According to LDA, Cd8Se3Te5 [Pm, monoclinic] (ordering with Pm symmetry, 54% of pairs unlike) has a formation energy of -0.4 eV/atom.

According to rev-vdW-DF2, TaW2MoS8 (tantalum tungsten molybdenum sulfide) [Pmm2, orthorhombic] (remark: doubtful: it includes the strain energy of another functional's geometry) has a formation energy of -1.1 eV/atom.

According to PBEsol, CrTi3HfN5 (chromium titanium hafnium nitride) [I4mm, tetragonal] has a formation energy of -1.6 eV/atom.

At the rev-vdW-DF2 level, Ni2PBr [P-6m2] shows a net magnetic moment of 0.2 μB/atom.

At the PBE level, LiCuPbN2 (lithium copper lead nitride) [P-4m2, tetragonal] shows a computed band gap of 0.0 eV.

At the PBEsol+D3 level, α-LiAlO2 [R-3m] (-1.2% biaxial strain in the (0001) plane) shows a computed smallest direct gap of 6.809 eV.

According to SevenNet-0 (machine-learned potential), a sheet of MoSeTe has a lowest optical phonon at the zone centre (negative if imaginary) of 92.42 cm⁻¹.

According to PBEsol, K2CoSe2 (potassium cobalt selenide) [Ibam, orthorhombic] (alternating spin-up and spin-down (110) planes) has a net magnetic moment of 0.0 μB/atom.